Calculated properties

Ag11CuSn4 (space group Fmm2); r²SCAN; cell volume per atom: 18.5 Å3/atom
O6Sr2TiZr (space group P4/mmm); SevenNet-l3i5 (machine-learned potential); cell volume per atom: 13.5 Å3/atom